Computed values

Compound & Case & Functional & Remark & Result \\
\hline
Cl_Se–V_Se complex with the vacancy across the layer in free-standing monolayer 2H-MoSe2 & - & dielectric-dependent range-separated hybrid r2SCAN & such values missed their lab check & (0/+) CTL above the VBM 0.86 eV; (0/+) CTL below the CBM 1.57 eV; position of the +1/0 defect transition level relative to E_vac -5.12 eV; (−/0) CTL above the VBM 1.84 eV; (−/0) CTL below the CBM 0.60 eV; position of the 0/-1 defect transition level relative to E_vac -4.15 eV \\
F2 adsorbed on aminated monoclinic HfO2(001), with 3.8 bridging NH2 and 3.8 bridging OH per nm² & coverage 0.95 per nm², reacted: split into F (on N) and F (on Hf), 1 F-F bond opened & rev-vdW-DF2//r2SCAN+rVV10 & not checked against measurements; the surface is metastable, as it has a lower form; other products may be lower & reactive adsorption energy from the gas (negative if exothermic) -4.39 eV \\
A-type La2O3 & nitrogen dopant on an oxygen site paired with a silicon dopant on a lanthanum site, charge +1, spin 1/2, on the O site with 6 La at a mean 2.73 Å, about Cs symmetry, nucleus: O with 4 La at 2.35 to 2.49 Å, 4.73 Å from the atom with the most spin & r2SCAN on HSE06 geometries & this charge is never the stable one & oxygen-17 quadrupole coupling constant (QCC) -0.66 MHz; ∫(ρ↑ − ρ↓) dV over the atom's Voronoi cell 0.023 electrons \\
diffusion of the pair of substitutional Cl and a vacancy on N sites along the (11-21) twin boundary in WC-type TaN & - & RPBE & not checked against measurements; not relaxed in its magnetic state & minimum migration barrier over directions, relative to the bulk value -0.04 eV; migration barrier in the easiest direction minus the bulk's, plus the segregation energy -3.97 eV \\
elementary step HCOOH* → CHOH* + O* on CO-covered Mo(321) with 9.0 preadsorbed CO per nm² & periodic surface cell of 1.11 square nanometres & harmonic transition-state theory on RPBE//rev-vdW-DF2 & the layer has a lower arrangement that the search missed; the barrier may be too high, as the path starts above the reactants' lowest state; the layer rearranges into a higher form than its reference, and a lower one may exist; the search may have missed a lower arrangement of the layer; any barrier to entering the layer is left out & log10 of the reactive uptake coefficient at 300 °C, excluding site blocking by the layer -7.2 \\
beta-SiC & cobalt dopant on a silicon site, 3C polytype, charge -2, spin 3/2, about Td symmetry, nucleus: Si with 4 C at 1.82 to 1.90 Å, 3.07 Å from the atom with the most spin, mean of 12 alike & HSE06 & the isotropic part lacks core polarization & Fermi-contact hyperfine coupling a for silicon-29 -2.22 MHz; anisotropic ²⁹Si hyperfine constant b (A∥ = a + 2b) -0.34 MHz \\
oxygen vacancy (V_O) in amorphous indium germanium oxide with In:Ge = 5:1 & averaged over 6 sites, each O site surrounded by 2 In + 1 Ge, Fermi level at the conduction band minimum, referenced to ½O2 & HSE06 & a learned potential made the glass; not checked against measurements; some of its traps are shallow in r2SCAN, and may ionise in a larger cell; at some sites another trap is over 1 eV lower & E^f (q = 0) 2.96 eV \\
SiHC(CH3)(NCH3)2 adsorbed on the (010) surface of NiSi with mixed Ni/Si termination (lattice parameters b < a < c) & - & r2SCAN+rVV10//rev-vdW-DF2 & the same calculation in rev-vdW-DF2 missed its lab check & formation energy relative to CH4(g), NH3(g), SiH4(g) and H2(g) 2.63 eV \\
cubic Y2O3 & vanadium dopant on an yttrium site, charge-state-specific ground-state geometry & HSE06 & the supercell may bias an open shell's anisotropy; a doubtful electronic state; its two charges lie on unlike sites or axes; not checked against measurements & (+1/0) charge transition level above the VBM at -1.5% hydrostatic volume change 2.637 eV; (+1/0) charge transition level above the VBM at +1.5% hydrostatic volume change 2.580 eV; charge transition level ε(+1/0) relative to the VBM at -2% biaxial strain in the (001) plane, most favorable defect orientation 2.636 eV; charge transition level ε(+1/0) relative to the VBM at +2% biaxial strain in the (001) plane, most favorable defect orientation 2.553 eV; (+1/0) charge transition level above the VBM at -1% strain under uniaxial stress along [110], most favorable defect orientation 2.591 eV; (+1/0) charge transition level above the VBM at +1% strain under uniaxial stress along [110], most favorable defect orientation 2.584 eV \\
α-AlF3(01-12) at its fivefold site & ligand transfer F* + HBr → Br* + HF, which hands Br to a top Al atom (originally bonded to 5 F), 1.92 nm² cell & ωB97M-V//r2SCAN+rVV10 & not checked against measurements & relative energy of the most stable bound configuration found, referenced to the separated reactants -1.18 eV \\
vacuum-separated HfO2 (101) slab containing 6 cation planes and constructed from the tetragonal structure (space group P42/nmc) & Miller indices on a 3.6 × 3.6 × 5.2 Å lattice, 2 H2O on both surfaces, 2 Gd dopant(s) on Hf sites + 1 O vacancy per 45 Å², dopants in the central layers of the film & r2SCAN+rVV10 & not checked against measurements; the doped film is only metastable & average effective coordination number (ECN) of gadolinium atoms 7.65; average bond length d_avg at the Gd site 2.352 angstrom; average Bader effective charge of Gd 2.13 e; Gd–Gd nearest-neighbour separation 3.72 angstrom; minimum distance r_min from Gd to the O vacancy site 4.06 angstrom; average change in host bond vectors far from the dopant sites 0.14 angstrom \\
amorphous oxide with a metal composition of In:Ga:Zn = 3:1:2 & O atom (bonded to 3 In and 1 Zn; 3.51 Å from the defect) at an O vacancy (charge +2; the missing O was bonded to 2 In and 1 Zn; nearest metals Zn at 2.2 Å, In at 2.6 Å, In at 2.6 Å, Zn at 2.9 Å and In at 3.1 Å) & LAK on r2SCAN geometries & such values missed their lab check; a learned potential made the glass & ¹⁷O quadrupolar coupling constant C_Q -1.56 MHz \\